First-principles data

formula; symmetry; functional; mean electron mass [m_e]
cubic ordered Na₁.₅Li₀.₅O; Pn3̄m, No. 224; DFT (PBEsol); 0.37